First-principles data

Zr4NbC4 (I4/m)
functional: HSE06 hybrid DFT
theoretical bandgap energy: 0.00 eV

MgY2S3 (P-3m1)
functional: DFT (PBEsol)
theoretical bandgap energy: 0.00 eV

L10 CoPt (P4/mmm), +2.25% shear strain between [100] and [001]
functional: PBEsol+DMFT
theoretical bandgap energy: 0.00 eV
observed: unstrained CoPt (phase not stated): band gap = 0 eV (metallic, no gap)

InOBr (indium oxide bromide) (Pmmn), on the lattice of TlOBr
functional: DSH
theoretical bandgap energy: 4.19 eV

C8H7BrO2 (P-1)
functional: HSE06+D3
theoretical bandgap energy: 3.47 eV

BaSnCu2P2 (P-3m1)
functional: r2SCAN meta-GGA
theoretical bandgap energy: 0.00 eV

Co3Pt4Cu (P4/mmm)
functional: HSE06 hybrid DFT
theoretical bandgap energy: 0.00 eV

ordered Sn0.5Ge0.5Pb4 (Imm2)
functional: r2SCAN meta-GGA
theoretical bandgap energy: 0.00 eV

Li2BeSiTe4 (C2)
functional: HSE12s
theoretical bandgap energy: 2.06 eV

HgInPTe (R3m)
functional: HSEsol
theoretical bandgap energy: 0.00 eV

C7H10O5 (P21), at 1 GPa
functional: DFT-LDA
theoretical bandgap energy: 4.18 eV

ordered Si0.2Ge0.8 (R-3m), -1% biaxial strain in the (11-20) plane
functional: HSE06 hybrid DFT
theoretical bandgap energy: 0.85 eV
observed: unstrained Si0.2Ge0.8 (alloy, Fd-3m): band gap = 0.86 eV (single crystal)

MgTe (magnesium telluride) (I4/m)
functional: HSE06 hybrid DFT
theoretical bandgap energy: 2.38 eV
observed: MgTe (phase not stated): band gap = 3.5 eV (approximate)

Be2Ge2P3Sb (C2)
functional: DFT (PBEsol)
theoretical bandgap energy: 0.29 eV

CuAgSc2S3Te (Cm)
functional: DFT (PBEsol)
theoretical bandgap energy: 1.05 eV

W2MoGe2Si4 (Fmm2)
functional: SCAN
theoretical bandgap energy: 0.00 eV

AgMg5 (I4/mcm)
functional: HSEsol
theoretical bandgap energy: 0.00 eV

Li7Nb12N24 (P-1)
functional: DFT-LDA
theoretical bandgap energy: 0.00 eV

Rb2MnBr4 (I4/mmm)
functional: HSE06 hybrid DFT
remark: not the ground state
theoretical bandgap energy: 3.61 eV

Sc7Fe2Te2 (Imm2)
functional: PBEsol+DMFT
theoretical bandgap energy: 0.00 eV

NdCuPb (P6_3/mmc)
functional: TASK
remark: not the ground state
theoretical bandgap energy: 0.00 eV

CBrN (I4mm), at 4 GPa
functional: HISS
theoretical bandgap energy: 5.88 eV

In3Ga2As3Sb2 (I-4m2)
functional: WC
theoretical bandgap energy: 0.00 eV

Bi2Se3 (dibismuth triselenide) (R-3)
functional: HSE06 hybrid DFT
theoretical bandgap energy: 1.28 eV
observed: Bi2Se3 (tetradymite, R-3m): band gap = 0.27 eV (298 K)

BaHfPb2O6 (P4mm)
functional: SOGGA11-X
theoretical bandgap energy: 3.48 eV

ordered Ta0.5Nb0.5C (Cm)
functional: DFT-LDA
theoretical bandgap energy: 0.00 eV

Cs3AuGe4 (Pmmn), -1.2% biaxial strain in the (001) plane
functional: HSE06@PBE
theoretical bandgap energy: 1.31 eV

CdZn5 (Cmmm)
functional: DFT (PBEsol)
theoretical bandgap energy: 0.00 eV

Ca2PbCl6 (P-31m), -1.5% biaxial strain in the (0001) plane
functional: SOGGA11-X
theoretical bandgap energy: 6.74 eV

ordered Sn1.5Ge1.5Cl8 (P1), +4.5% uniaxial strain along [100], other dimensions held
functional: rev-vdW-DF2
theoretical bandgap energy: 1.56 eV

InBi (indium monobismuthide) (P4/nmm), +0.8% biaxial strain in the (110) plane
functional: DFT (PBEsol)
remark: doubtful: it relaxed to a cell whose proportions differ from the given one's by over 8%
theoretical bandgap energy: 0.00 eV

Cs2AuAs (Cmcm)
functional: r2SCAN meta-GGA
theoretical bandgap energy: 1.08 eV